DFT-r2SCAN run on RuNi3Ge2 (Pmc21) finished: near-Fermi-level density of states (DOS, window half-width ≈ 0.4 eV) = 0.623 states/eV per atom